{"compound": "MoGe2", "space_group": "Pnma", "system": "(102) surface", "method": "RPBE", "hydrogen adsorption energy calculated with the RPBE functional [eV]": -0.07, "RPBE adsorption energy of OH [eV]": -0.18, "ΔE_H* − ΔE_OH* from RPBE [eV]": 0.11}
{"compound": "Rb2MgBr2Cl2", "space_group": "I4/mmm, #139", "method": "r²SCAN", "heat of formation [eV per atom]": -2.0}
{"compound": "Bi3Mn2SbSeS7(1 0 1)", "space_group": "P21/m, #11", "method": "r²SCAN+rVV10", "E_surf [J m-2]": 0.4}
{"compound": "Mg2NiIr5B2", "space_group": "P4/mbm, #127", "method": "r²SCAN", "volume [A^3/atom]": 13}
{"compound": "NbPS", "space_group": "Immm", "system": "compare: mixture", "method": "PBEsol against the same mixture", "formation energy with respect to competing phases (PBEsol) [meV/atom]": 38}
{"compound": "Sr2LaMoO5N", "space_group": "Cmc21, #36", "method": "r²SCAN", "heat of formation [eV per atom]": -2.8}
{"compound": "MnFe4Si3", "space_group": "Im-3m, #229", "system": "V_Fe (q = 0) defect", "method": "r²SCAN", "change in total supercell magnetisation on introducing a vacancy [Bohr magnetons]": -2}
{"compound": "CaLuAlO4(1 0 0)", "space_group": "Pnma, #62", "method": "r²SCAN", "VBM depth below vacuum [eV]": 4.2}
{"compound": "Sr2ZnSnN2", "space_group": "P4mm, #99", "method": "r²SCAN", "magnetization M [μB/atom]": 0.0}
{"compound": "K2GeSe3", "space_group": "P21/c", "method": "r²SCAN+rVV10", "magnetization M [μB/atom]": 0.0}
{"compound": "Ni3Al2Si3", "space_group": "R3m", "system": "(11-20) surface, no spin", "method": "r²SCAN", "vacuum work function [eV]": 4.9}
{"compound": "ZnP2Cl", "space_group": "P21/c, #14", "method": "r²SCAN", "magnetization M [μB/atom]": 0.0}
{"compound": "Ruddlesden–Popper Ba3Zr2O7", "method": "HSE", "theoretical bandgap [eV]": 4.7}
{"compound": "Nb2MoCN2", "space_group": "Amm2", "system": "(131) surface", "method": "r²SCAN", "E_surf [J m-2]": 2.7}
{"compound": "Hf4PdGe4", "space_group": "Pnma, #62", "method": "a learned potential, on a structure that the potential relaxed and DFT didn't", "MLIP-relaxed volume (no DFT relaxation) [A^3/atom]": 17.72, "MLIP formation energy (MLIP-relaxed structure, no DFT relaxation) [eV per atom]": -0.756, "MLIP energy above competing phases (MLIP-relaxed structure, no DFT relaxation) [meV/atom]": 42}
{"compound": "KBi7Cu7RuO8Se8", "space_group": "Pm", "method": "r²SCAN", "heat of formation [eV per atom]": -0.7}